Calculated properties

Formula & Space group & Case & Method & Remark & Result \\
\hline
C2N2O6S2 & C2/c & at 1.5 GPa & HISS & doubtful & mh* (harmonic average over directions) 6.234 m_e \\
YScIn₂N₄ & I4̄m2 & same cell size and shape as YScGa₂N₄ & DFT (PBEsol) & - & mh* (harmonic average over directions) 0.767 m_e; 50th-percentile optical transition energy 5.619 eV \\
wolframite-type MgWO₄ & - & uniaxial [100] strain of +1.5%, laterally clamped & DFT (PBEsol) & doubtful & mh* (harmonic average over directions) 2.421 m_e \\
C₅N₄ & R3c & - & rev-vdW-DF2 & doubtful & mh* (harmonic average over directions) 3.070 m_e \\
BaZnO2 & P3121 & -2.4% biaxial strain in the (10-10) plane & DFT (PBEsol) & doubtful & mh* (harmonic average over directions) 2.608 m_e \\
Rb3AlF6 & I4/mmm & - & rSCAN & doubtful & mh* (harmonic average over directions) 7.466 m_e \\
HfO2 & Pbcn & - & r2SCAN meta-GGA & doubtful & mh* (harmonic average over directions) 2.763 m_e \\
LiCd₂GaS₄ & I4̄ & (001) plane strained biaxially by +1.5% & GLLB-SC & - & mh* (harmonic average over directions) 0.738 m_e \\
SrCuSeF & P4/nmm & +1.5% biaxial strain in the (001) plane, other dimensions held & r2SCAN meta-GGA & doubtful & mh* (harmonic average over directions) 0.789 m_e \\
Ba3Be3As2PH3 & R3 & +0.8% biaxial strain in the (10-10) plane & r2SCAN meta-GGA & doubtful: two programs disagree under PBEsol & mh* (harmonic average over directions) 0.968 m_e \\
RbK2Cu3P2 & R-3m & - & DFT-LDA & - & mh* (harmonic average over directions) 0.866 m_e \\
C₁₆F₈I₂ & P2₁/c & P = 2 GPa & HSE06+D3(BJ) & doubtful & mh* (harmonic average over directions) 2.516 m_e \\